Computed values

Task: estimate the harmonic transition-state theory on rev-vdW-DF2 result for the reaction Mo((CH3)3CN)2(N(CH3)2)2* → Mo(CH3C(CH2)(CH3)N)((CH3)3CN)(N(CH3)2)2* + H* on Mo(110) precovered with 4.6 O per nm² (simulation cell of 1.75 nm² in the surface plane) (remark: this method missed its lab check on clean surfaces' barriers; may be too fast, as any rise to the separated fragments isn't counted).
Answer: 200 °C forward rate constant, log10(k/s⁻¹) 2.0, 300 °C forward rate constant, log10(k/s⁻¹) 3.8, 400 °C forward rate constant, log10(k/s⁻¹) 5.0 and decadic logarithm of the reactive sticking coefficient at 300 °C in the absence of blocking by the layer 0.0

Q: What does harmonic transition-state theory on RPBE//rev-vdW-DF2 give for the reaction RuCl2(CO)2* → RuCl2(CO)* + CO* on Ru(0001) precovered with 9.8 O per nm² (1.02 nm² cell) (remark: the barrier may be too high, as the path starts above the reactants' lowest state)?
A: The 200 °C forward rate constant, log10(k/s⁻¹) is 2.7, the 300 °C forward rate constant, log10(k/s⁻¹) is 4.5 and the 400 °C forward rate constant, log10(k/s⁻¹) is 5.8.